Simulation summary

With DFT (PBEsol), we obtain for Y3Sc3RhPbSi (P-6) ((0001) plane strained biaxially by -1.2%) (remark: doubtful: the average over energy may be far from the value at the Fermi level itself, and can even change the other way) a density of states within about 0.2 eV of the Fermi energy of 1.024 states/eV per atom.
With HSE06 hybrid DFT, we obtain for WRu3CoSi5 (P4mm) (+2.4% biaxial strain in the (001) plane, other dimensions held) a density of states within about 0.2 eV of the Fermi energy of 0.400 states/eV per atom, a strain energy of 26.66 meV/atom and a mean in-plane normal stress in the tension-positive convention of 13.41 GPa.
With HSEsol, we obtain for HfTiAsP (P6_3mc) a density of states within about 0.2 eV of the Fermi energy of 0.201 states/eV per atom.
With mTASK, we obtain for Y4N3 (yttrium nitride) (R-3m) (at p = 16 GPa) (remark: doubtful: the average over energy may be far from the value at the Fermi level itself, and can even change the other way) a density of states within about 0.2 eV of the Fermi energy of 0.221 states/eV per atom.
With AM05, we obtain for intermetallic Co3Pt2 (P-3m1) a density of states within about 0.2 eV of the Fermi energy of 0.988 states/eV per atom, a DOS spin polarization near EF of -38.54 % and a maximum local spin moment of 1.826 Bohr magnetons.
With TASK, we obtain for D022 Pd3In (-3% [100] uniaxial strain) a density of states within about 0.2 eV of the Fermi energy of 0.369 states/eV per atom and a ⟨vF⟩ of 7.227 10⁵ m/s.
With DFT-LDA, we obtain for intermetallic Ti4MnCu3 (P4/mmm) a density of states within about 0.2 eV of the Fermi energy of 1.139 states/eV per atom and a maximum local spin moment of 0.000 Bohr magnetons.
With WC, we obtain for Rb3CrO4 (rubidium chromium oxide) (I-42m) a density of states within about 0.2 eV of the Fermi energy of 0.590 states/eV per atom, a DOS spin polarization near EF of 100 % and a maximum local spin moment of 0.841 Bohr magnetons.
Calculations on NpCuPO (P4/nmm) (+1.6% [001] uniaxial strain) with r2SCAN meta-GGA yield a density of states within about 0.2 eV of the Fermi energy of 0.930 states/eV per atom, a DOS spin polarization near EF of 88.15 %, a maximum local spin moment of 2.862 Bohr magnetons, a strain energy of 1.542 meV/atom and a σ (uniaxial, tension positive) of 1.878 GPa.
Calculations on intermetallic LaMnTiSn2 (I-4m2) with DFT-LDA yield a density of states within about 0.2 eV of the Fermi energy of 0.827 states/eV per atom, a DOS spin polarization near EF of -25.50 % and a maximum local spin moment of 2.716 Bohr magnetons.
With r2SCAN+rVV10, we obtain for Y2Ni3InGe4 (P-4m2) (remark: doubtful) a density of states within about 0.2 eV of the Fermi energy of 0.309 states/eV per atom.
With MS-PBEl, we obtain for Sc5Sb (Cmmm) (at 1 GPa) a density of states within about 0.2 eV of the Fermi energy of 1.486 states/eV per atom.
Calculations on intermetallic Fe5Pb (P-3m1) (magnetic ordering: ferromagnetic) with PBEsol+SOC yield a density of states within about 0.2 eV of the Fermi energy of 0.673 states/eV per atom, a maximum local spin moment of 2.445 Bohr magnetons and a maximum absolute local orbital moment of 0.076 Bohr magnetons.
With DFT (PBEsol), we obtain for intermetallic RhAgPtAl5 (P3m1) a density of states within about 0.2 eV of the Fermi energy of 0.206 states/eV per atom.
Calculations on VRhCoIr (Pmmm) (+1.6% biaxial strain in the (001) plane, other dimensions held) with DFT (PBEsol) yield a density of states within about 0.2 eV of the Fermi energy of 0.672 states/eV per atom, a ⟨vF⟩ of 3.878 10⁵ m/s, a strain energy of 13.22 meV/atom and a mean in-plane normal stress in the tension-positive convention of 10.19 GPa.
With HSE06 hybrid DFT, we obtain for CaLaMg4Cu4 (P-1) (on the lattice of CaScMg4Cu4) a density of states within about 0.2 eV of the Fermi energy of 0.412 states/eV per atom.
Calculations on Au2CdTe2 (gold cadmium telluride) (P2_1/m) (keeping the In2CdTe2 lattice) with DFT-LDA yield a density of states within about 0.2 eV of the Fermi energy of 0.705 states/eV per atom.
Calculations on V6O (vanadium oxide) (P-31m) with DFT (PBEsol) yield a density of states within about 0.2 eV of the Fermi energy of 1.407 states/eV per atom.
Calculations on ZrCo2Sb2 (P-3m1) with DFT (PBEsol) yield a density of states within about 0.2 eV of the Fermi energy of 0.772 states/eV per atom.
With DFT (PBEsol), we obtain for intermetallic TaVIr6 (P-6m2) a density of states within about 0.2 eV of the Fermi energy of 0.363 states/eV per atom.
Calculations on Ag4InSn2Sb (silver indium tin antimonide) (Pmm2) with DFT (PBEsol) yield a density of states within about 0.2 eV of the Fermi energy of 0.402 states/eV per atom, a shear modulus (VRH average) of 12.01 GPa, a Young's modulus (Voigt–Reuss–Hill average) of 34.15 GPa, a ν (Hill average) of 0.421, a speed of sound (longitudinal, polycrystalline) of 3.165 km s⁻¹ and a shear sound speed (polycrystalline) of 1.169 km s⁻¹.
With r2SCAN meta-GGA, we obtain for nickel monogermanide (P2_13) (-2% [111] uniaxial strain) (remark: doubtful: the average over energy may be far from the value at the Fermi level itself, and can even change the other way) a density of states within about 0.2 eV of the Fermi energy of 0.383 states/eV per atom.
Calculations on WMnAs (tungsten manganese arsenide) (P4/nmm) with DFT (PBEsol) (remark: not the ground state) yield a density of states within about 0.2 eV of the Fermi energy of 0.772 states/eV per atom, a DOS spin polarization near EF of -18.39 %, a C11 of 129.7 GPa, a C12 of 138.4 GPa, a C13 of 107.3 GPa and a C33 of 289.5 GPa.
Calculations on Mo4Ni (Fmmm) with SOGGA yield a density of states within about 0.2 eV of the Fermi energy of 0.706 states/eV per atom.